Calculated properties

Task: estimate the HSE result for neutral antisite vanadium on the Ru sublattice in tetragonal intermetallic V2MoRu [P4/mmm] (calculated in a cell of 32 atoms).
Answer: D(E) averaged from about 0.4 eV below to about 0.4 eV above EF 0.398 states/eV per atom